Simulation summary

When the (10$\bar{1}$0) face of BaCu$_2$Si in P6$_3$/mmc, #194 (10.7 Å thin film) is calculated with HSE12s, the near-Fermi-level density of states (DOS, window half-width ≈ 0.2 eV) is 0.267 states/eV per atom.
When Pb substituting for Ga in LiGaI4 in I-4 (1 in 5) is calculated with DFT-LDA, the computed widest gap in the density of states around E$_F$ is 1.913 eV and the computed E$_{gap}$ (HOMO-LUMO) is 0.138 eV.
When a Ti dopant on an In site (site 3 of 7) in In$_7$AlP$_2$Sb$_6$ in Pm, #6 (1 out of 14) is calculated with HSE (remark: doubtful: it includes the strain energy of another functional's geometry), the substitution energy is 0.2 eV.
We ran HSE on Ti$_3$MoCo$_2$Si$_2$Ge in Pm, #6 and found that its computed band-gap energy is 0.0 eV.